DFT results

Task: estimate the r2SCAN+rVV10 result for a top Cu atom (originally bonded to 3 O) carrying 2 Me2amd (the surface has 2 H on its O atoms; Me2amd = N,N'-dimethylacetamidinate) on clean CuO(111) (1.39 nm^2 surface supercell) (remark: a state may be metastable; crowded by its periodic images; r2SCAN+rVV10 distorts this crystal's cell).
Answer: net Bader charge on the Cu atom 0.99 e, Q_Bader(ligands, total) -0.88 e, displacement of the Cu atom away from the surface 1.06 Å, shortest surface bond of the Cu atom 1.90 Å and number of bonds anchoring the copper atom to the surface that remain 1

Q: What does r2SCAN+rVV10 give for a top Cu atom (originally bonded to 4 Cl) carrying 1 dmpe (dmpe = 1,2-bis(dimethylphosphino)ethane) on CuCl2(001) surface (1.67 nm^2 surface supercell) (remark: a lower magnetic state may exist; a state may be metastable)?
A: The net Bader charge on the Cu atom is 0.71 e, the Q_Bader(ligands, total) is 0.75 e, the displacement of the Cu atom away from the surface is 2.52 Å, the shortest surface bond of the Cu atom is 2.34 Å and the number of bonds anchoring the copper atom to the surface that remain is 3.

Q: What does DFT (r2SCAN) give for Cu on Al's site in luzonite Ga3AlAs4 (P-43m) (an ordered alloy)?
A: The Q_Bader(Cu), q = -2 is 0.19 e.